Calculated properties

wz-AlN:Be,Hf with 25% Be and 25% Hf as percentages of all cation sites, stress-free, one quasi-random Al24Be12Hf12N48 cell, uniform polarization reversal through the layered hexagonal structure
functional: HSE06 on r2SCAN+rVV10 geometries
remark: not checked against measurements
ferroelectric switching energy barrier: 142.4 meV per formula unit

o-HfO₂ (Pca2₁), vacancy–C defect pair (V_O–C_O), charge -2, at a 4-fold site of O, C1 symmetry, atom: the defect's C, with 4 Hf as neighbours
functional: r2SCAN
highest single-atom vibrational wavenumber with all other atoms frozen: 784 1/cm
ν̃_E (intermediate-stiffness axis, all other atoms fixed): 710 1/cm
lowest principal Einstein frequency of the atom with the rest of the lattice held fixed: 640 1/cm

interstitial H near the interface of orthorhombic Hf0.5Zr0.5O2(100) on amorphous SiO2, 6.4 Å into the amorphous SiO2 from interface 1, bonded to 1 O at charge +1, bonded to 1 Si at charge -1
functional: HSE06
remark: one site in one model; a metastable level; the H stays a proton, with its electrons on the stack's own atoms; this method missed its lab check
Et − EV (+1/0, o-Hf₀.₅Zr₀.₅O₂): 4.76 eV
(+1/0) transition level below the conduction band minimum of orthorhombic Hf₀.₅Zr₀.₅O₂: 0.81 eV
ε(+1/0) − E_VBM, a-SiO₂: 5.18 eV
EC − Et (+1/0, a-SiO₂): 2.29 eV

amorphous InGaZnO_x (In/Ga/Zn molar ratio 1/4/1), Ga atom (neighbours O at 1.82, 1.87 and 1.94 Å; H at 1.57 Å; nearest metal Ga at 3.14 Å; 1.57 Å from the defect) at an O vacancy holding two H (charge +2; as one H on metal and a hydroxyl; the missing O was bonded to 2 Ga and 1 Zn; nearest metals Ga at 1.9 Å, Ga at 2.2 Å, Zn at 2.6 Å, Ga at 3.0 Å and Ga at 3.6 Å)
functional: HSE06 ΔSCF on r2SCAN geometries
remark: not checked against measurements; a learned potential made the glass; without the cell's charged background, about 0.2 eV higher per unit of positive charge
Ga 2p XPS binding energy shift vs. the mean over Ga atoms in the defect-free film: 0.44 eV

H₃PO₄-facilitated water attack on cluster-modeled SiCN (Si(OH)₃-NHSi(CH₃)₃) with Si-N bond rupture in an aqueous medium, 3 further explicit waters, etchant at 1 mol/L, associative path
functional: ωB97M-V/C-PCM//B3LYP-D4
remark: this method missed its lab check; the change with temperature is unreliable; ωB97M-V's Si-N barriers are far below those from measured etch rates
log10 of the pseudo-first-order Eyring rate constant per bond in s⁻¹ at 80 °C and 1 mol/L etchant: 6.3
log10 of the pseudo-first-order Eyring rate constant per bond in s⁻¹ at 160 °C and 1 mol/L etchant: 5.4

monoclinic ZrO₂, vacancy–La defect pair (V_O–La_Zr), charge +2, spin 1/2, on the O site with 3 Zr at a mean 2.09 Å, about C1 symmetry, nucleus: O with 3 Zr at 2.15 to 2.62 Å and 1 O at 2.43 Å, with the most spin
functional: r2SCAN on HSE06 geometries
remark: in a test radical the isotropic part was over 25% off the all-electron value
¹⁷O hyperfine coupling (Axx + Ayy + Azz)/3: -86.3 MHz
¹⁷O dipolar hyperfine coupling T (A∥ = a_iso + 2T): -104 MHz

reaction cyclo[CH(CH₂CH₃)CH₂CH₂CH₂CH₂]* → cyclo[C(CH₂CH₃)CH₂CH₂CH₂CH₂]* + H* on Al-terminated NiAl(100)
functional: rev-vdW-DF2
remark: not checked against measurements
ΔEr (each adsorbed species calculated separately): -0.37 eV

scandium-doped ZrO₂, antipolar orthorhombic phase (Pbca), 12.5% of cation sites doped, 3.12% of oxygen sites vacant as compensation, clamped to the polar phase's (001) plane at 0% biaxial strain, in its own lowest orientation, one quasi-random Zr28Sc4O62 cell
functional: r2SCAN
remark: not checked against measurements
short lattice constant of the pseudocubic cell: 5.074 Å
intermediate pseudocubic lattice parameter: 5.109 Å
max(apc, bpc, cpc): 5.251 Å

Nb at the coincidence interface of Ir(111) with Ti-terminated TiN(111), substituting on the most open Ir site, one solute atom per 1.02 nm², matched at 16:13 surface cells, rotated by 13.9°, TiN strained by 0.8% and 0.8%
functional: r2SCAN
remark: not checked against measurements; an idealized interface, with no sites tried inside the TiN
impurity segregation energy with respect to the substitutional position in bulk Ir (negative = attractive): 1.58 eV

GaP (F-43m), As_Ga at the P core of the 90° Shockley partial dislocation, Burgers vector 1/6⟨112⟩, line along ⟨110⟩, glide plane (111), core structure: glide set, with the double-period reconstruction, one defect per 15.4 Å of line
functional: r2SCAN
remark: this method missed its lab check in Si; includes the potential of a charged line, which depends on the cell
binding energy to the dislocation (positive = attractive) at a Fermi level 0.45 eV above the VBM: 0.89 eV
binding energy to the dislocation (positive = attractive) at a Fermi level 1.15 eV above the VBM: 2.20 eV

a 4-atom Sb cluster on bare ZrN(100), lowest heaped or upright form
functional: r2SCAN+rVV10
remark: the program warned about an electronic state
d_min(Sb-Sb) in the cluster: 2.86 Å
distance to the nearest surface N atom: 2.77 Å
net Bader charge of the cluster: -1.92 e
Hirshfeld net spin population N↑ − N↓ of the cluster: 0.0 μB
E_adh (vs. isolated cluster at its as-adsorbed geometry, positive if bound): 6.73 eV

gaseous WF5(OEt), name: ethoxopentafluorotungsten
functional: G0W0@ωB97X-D3(BJ)//ωB97X-D3(BJ)
remark: not checked against measurements
binding energy of occupied level 19, counted from the highest, with levels of like energy grouped: 32.4 eV
binding energy of occupied level 20, counted from the highest, with levels of like energy grouped: 36.3 eV
binding energy of occupied level 21, counted from the highest, with levels of like energy grouped: 37.1 eV

decomposition of SiH₂Cl₂* to SiH₂Cl* + Cl* over silicon-terminated TaSi₂(10-12) with preadsorbed bromine (7.9 atoms/nm²), 1.53 nm² cell
functional: harmonic transition-state theory on r2SCAN+rVV10//rev-vdW-DF2
remark: the same calculation in rev-vdW-DF2 missed its lab check on clean surfaces' barriers; the layer has a lower arrangement that the search missed; the surface itself rearranges; the layer rearranges into a higher form than its reference, and a lower one may exist; may include a further rebuilding of the surface; only an estimate, as no saddle converged
log10(sr) at 300 °C, with sr the reactive sticking coefficient without blocking by the layer: -24.3

thermal ALD of Ni2Al3 on Al-terminated Ni2Al3(10-11) from Ni(CH2CHCH2)2, then AlH3(N(CH3)3), doses: 10 Pa for 2 s then 100 Pa for 10 s, with 5 s purges
functional: a mean-field microkinetic model on optB88-vdW//rev-vdW-DF2 (worse than guessing on published processes)
remark: this model missed its lab check; growth from the precursor alone may be false; the precursor already loosens a ligand as it lands; the model has no sink for the precursor's carbon, so any that stays limits growth; the cycles deposit an excess of the co-reactant's metal, off the film's composition, with solid Al4C3 favoured; the amount may depend on the film's assumed reach; the co-reactant alone keeps depositing its own metal
net growth per cycle of aluminum at a deposition temperature of 300 °C: 1e+07 atoms/nm²
net growth per cycle of nickel at a deposition temperature of 300 °C: 4.8 atoms/nm²

non-crystalline Ga-Zn oxide of metal composition Ga:Zn = 5:1, O atom (bonded to 3 Ga; 2.91 Å from the defect) at interstitial H (charge -1; as H on metal; nearest metals Ga at 1.5 Å, Ga at 2.5 Å, Ga at 2.8 Å, Ga at 2.9 Å and Ga at 2.9 Å)
functional: LAK on r2SCAN geometries
remark: such values missed their lab check; a learned potential made the glass; usually not the lowest form at this charge; includes a lasting rearrangement of the glass
¹⁷O quadrupolar coupling constant C_Q: 5.00 MHz

zincblende CdTe (F-43m), H in an interstitial position, charge -1
functional: r2SCAN
q_Bader(Cd) averaged over 3 atoms 5.4 Å from the defect center: 0.59 e

wurtzite ZnO with Li on 16.7% of the cation sites and Ga on 16.7% of the cation sites, stress-free, one quasi-random Zn32Li8Ga8O48 cell, single domain
functional: HSE06
remark: not checked against measurements
piezoelectric tensor element e33: 1.11 C/m2
piezoelectric tensor element e31: -0.47 C/m2
piezoelectric tensor element e15: -0.41 C/m2
thin-film piezoelectric stress constant e31,f (clamped): -0.97 C/m2

Si3≡C• adatom over a second-layer C near the polar-face nitrided SiO₂/4H-SiC interface, 0.5 Å into the amorphous SiO2 from interface 1, the Si face, (0001), of 4H-SiC against nitrided SiO2, total charge +1, reaction: C-H → bare C + H in a nearby bond
functional: r2SCAN + harmonic transition-state theory
remark: one path at one site in one model; a route with other bond changes is lower; the bonds that change differ from those named; an end point may not be fully relaxed; more than one step, with one saddle converged; only H's modes are counted; no tunnelling; the same calculation in HSE06 missed its lab check
forward H/D kinetic isotope effect at 125 °C: 4.1
forward H/D kinetic isotope effect at 400 °C: 2.4

Pt(CH₃)(cod)* → Pt(CH₃)* + cod* on the Pt(111) surface, cod: 1,5-cyclooctadiene
functional: rev-vdW-DF2
Pt–C distance in the transition state, breaking bond: 2.54 Å
magnitude of the imaginary frequency at the transition state in the rigid-slab approximation: 91 1/cm
net adsorbate charge at the transition state from Bader analysis: 0.26 e
zero-point vibrational energy correction to the forward reaction barrier: -0.09 eV

Mo(110), with half a layer of O in threefold hollows (2×1), surface Mo atom (bonded to 2 O and 10 Mo, and to N of the adsorbate; 0.9 Å below the adsorbate-free surface's top heavy atom) beside reacted Hf(NEt2)4 (split into C12H30HfN3 (on O) and C4H10N (on Mo)), coverage 0.55 per nm²
functional: RPBE ΔSCF on r2SCAN+rVV10 geometries
remark: its lab check passed, but had no case like this; other products may be lower
EB(Mo 3d5/2) (EF = 0, calibrated to one experimental line): 228.27 eV
ΔBE(Mo 3d5/2) vs. the substrate peak: 0.38 eV

dissociation of adsorbed CH₃CH(CH₃)OH into adsorbed CH₃CH(CH₃)O and H on Cl-precovered Ir(111) (7.8 Cl atoms per nm²), 1.03 nm² cell
functional: r2SCAN+rVV10//rev-vdW-DF2
remark: the same calculation in rev-vdW-DF2 missed its lab check on clean surfaces' barriers; the barrier may be too high, as the path starts above the reactants' lowest state; the search may have missed a lower arrangement of the layer
ETS − E(gas-phase reactant): 0.76 eV
transition-state destabilisation relative to the clean surface, both energies referenced to the gas (positive = less stable): 1.10 eV

4H-SiC (P63mc), Be on Si's site next to F on C's site, 4H polytype, charge 0, spin 1/2, on the hexagonal site of Si and the quasi-cubic site of C, about C1 symmetry, nucleus: F with 2 Si at 1.85 Å, part of the defect, 2.58 Å from the atom with the most spin
functional: DD-PBE0 on HSE06 geometries
remark: this charge is never the stable one
¹⁹F isotropic hyperfine interaction A_iso: 1462 MHz
axial component b of the fluorine-19 hyperfine interaction (A∥ = a_iso + 2b): 56.3 MHz
net spin within the atom's Voronoi cell: 0.110 electrons

H/Si(100)-(2×1) (1 ML, one H per dimer atom), Cl atom (in Cl2OV; bonded to V; one of 2 alike) of the adsorbed product of the step Si-H* + VOCl3 → Si-VOCl2* + HCl, coverage 0.85 per nm²
functional: r2SCAN ΔSCF on r2SCAN+rVV10 geometries
remark: not checked against measurements; the product may have lower forms
ΔBE_initial(Cl 2p3/2) vs. Cl bonded to V in VOCl₃(g): -0.64 eV

α-quartz SiO₂(0001) with 9.7 Q2 silanols (OH groups) per nm², etch step (*O)2Si(OH)2 + HF(g) + NH3(g) → (*O)2SiF(OH) + H2O(g) + NH3(g) (HF replacing OH, with NH3 as the proton's relay), 1.44 nm² cell
functional: rev-vdW-DF2//r2SCAN+rVV10
remark: r2SCAN+rVV10 missed its lab check on barriers; a barrierless path may exist; a higher saddle may lie on the way; the saddle covers only a later part of the step; the saddle may be that of another motion
reaction barrier with respect to the adsorbed reactant: 0.87 eV
ETS − E_separated reactants: -0.48 eV
Ea,overall (largest rise from any state to a later one, incl. desorption): 1.28 eV